- gas-phase reaction SiMe2(OMe)2 + H2O → SiMe2(OH)(OMe) + MeOH: transition-state theory on PBE0-D3(BJ) (remark: not checked against measurements; the barrier from the reactants' complex may be much higher) log10 of the pseudo-first-order rate constant in s⁻¹ at 100 Pa of co-reactant and 200 °C -9.7, log10 of the pseudo-first-order rate constant in s⁻¹ at 100 Pa of co-reactant and 300 °C -7.7, log10 of the pseudo-first-order rate constant in s⁻¹ at 100 Pa of co-reactant and 400 °C -6.2
- the gas-phase reaction ReO3Me + NH3 → ReO3(NH2) + CH4: transition-state theory on ωB97M-V//PBE0-D3(BJ) (remark: not checked against measurements; the barrier from the reactants' complex may be much higher) log10 of the pseudo-first-order rate constant in s⁻¹ at 100 Pa of co-reactant and 200 °C -17.0, log10 of the pseudo-first-order rate constant in s⁻¹ at 100 Pa of co-reactant and 300 °C -13.5, log10 of the pseudo-first-order rate constant in s⁻¹ at 100 Pa of co-reactant and 400 °C -11.1
- gas-phase reaction PH3 + HF → PH2F + H2: transition-state theory on ωB97M-V//PBE0-D3(BJ) (remark: not checked against measurements; the barrier from the reactants' complex may be much higher) log10 of the pseudo-first-order rate constant in s⁻¹ at 100 Pa of co-reactant and 200 °C -24.1, log10 of the pseudo-first-order rate constant in s⁻¹ at 100 Pa of co-reactant and 300 °C -19.1, log10 of the pseudo-first-order rate constant in s⁻¹ at 100 Pa of co-reactant and 400 °C -15.7
- the gas-phase reaction Ti(NEt2)4 + H2O → Ti(NEt2)3(OH) + HNEt2: transition-state theory on PBE0-D3(BJ) (remark: not checked against measurements; the barrier from the reactants' complex may be much higher) log10 of the pseudo-first-order rate constant in s⁻¹ at 100 Pa of co-reactant and 200 °C 0.1, log10 of the pseudo-first-order rate constant in s⁻¹ at 100 Pa of co-reactant and 300 °C 0.3, log10 of the pseudo-first-order rate constant in s⁻¹ at 100 Pa of co-reactant and 400 °C 0.5